When the Ca3Ti2O7 (100)/Sb2S3 (100) heterojunction is calculated with r2SCAN+rVV10 with HSE06 band edges, the valence offset (film less substrate) is -1.35 eV and the conduction offset (film less substrate) is 0.896 eV.
We ran r2SCAN+rVV10 with HSE06 band edges on the In2Si2O7 (110)/YOF (0001) heterojunction and found that its valence offset (film less substrate) is -0.929 eV and its conduction offset (film less substrate) is -2.81 eV.
When the CaCN2 (01-12)/LiCl (100) heterojunction is calculated with r2SCAN+rVV10 with HSE06 band edges, the valence offset (film less substrate) is 1.60 eV and the conduction offset (film less substrate) is -1.44 eV.
When the RuIn3 (101)/Sr2SnS4 (010) heterojunction is calculated with r2SCAN+rVV10 with HSE06 band edges, the valence offset (film less substrate) is 2.46 eV and the conduction offset (film less substrate) is -0.566 eV.